Calculated properties

crystal	system	theory	remark	result
non-crystalline HfO2 with 6.7 surface OH groups per square nanometer	reaction O-H* + SiMe3(OMe) → O-SiMe3* + MeOH (SiMe3(OMe) = methoxytrimethylsilane), surface cell area 1.19 nm², p = 10 Pa	transition-state theory on ωB97M-V//r2SCAN+rVV10	not checked against measurements; one patch of a glass that a learned potential made	E_a for desorption of the gaseous product (Arrhenius, 250 °C) 0.70 eV; log10 of the rate coefficient for desorption of the gaseous product in s⁻¹ at 250 °C 11.6
P21/c ZrO2	polar-phase (001) in-plane lattice, ε_∥ = -3%, this phase in its lowest-energy epitaxial orientation	DFT (PBEsol)	not checked against measurements	computed band-gap energy 3.58 eV
Ag substituting for one Ti atom at a depth of 4.7 Å in Si-terminated C54 TiSi2(111)	a < b < c setting	rev-vdW-DF2	this method missed its lab check on pure metals; the clean surface is partly reconstructed	energy to replace one titanium atom with silver using the elemental solids as reservoirs 3.43 eV
oxidation of Si(OH)3–GeH3 (SiGe model cluster) at the Si–Ge bond by CH3COOOH(aq)	3 additional explicit water molecules, 1 M etchant, stepwise oxidation	B3LYP-D4/C-PCM	this method missed its lab check; ωB97M-V's barriers for Ge and SiGe are far above those from measured etch rates	ΔG at 25 °C from the lower to the upper of the two points defining the ωB97M-V barrier 87.7 kJ/mol
gas-phase dissociative ionization e⁻ + SiF3(NHMe) → SiF2(NHMe) + F⁺ + 2 e⁻	-	B2GP-PLYP-D3(BJ)//ωB97X-D3(BJ)	not checked against measurements	0 K thermochemical threshold energy 24.32 eV
amorphous ZrO2 on amorphous Al2O3	O atom (bonded to 3 Zr at 2.08 to 2.31 Å; 5.2 Å from the defect's centre; 4.5 Å into the amorphous ZrO2 from the interface) at an O vacancy (charge +1; spin moment 1 μB; 1.7 Å into the amorphous ZrO2 from the interface) in a stack	PBEsol ΔSCF on HSE06 geometries	atoms' shifts narrowly missed their lab check; one small model of the interface; the mean of any spin-split line; includes a wider rearrangement of the stack; the carrier is trapped on other atoms nearby	ΔBE (O 1s, same atom, with defect minus without) 0.54 eV
HfO2:Si (Pca2₁, Si on 6.25% of cation sites)	(001)-oriented film, ε = +1% (biaxial), one Hf30Si2O64 special quasirandom structure, monodomain, x1 along the long cell axis, x3 along P referenced to fluorite	r2SCAN+rVV10	not checked against measurements; the polar phase is strongly distorted	clamped-film piezoelectric coefficient d33,f along the film normal -4.99 pm/V
PH_ads on ruthenium (0001)	-	rev-vdW-DF2	this method missed its lab check	formation energy ΔE_f with respect to gaseous PH3 and H2 -2.28 eV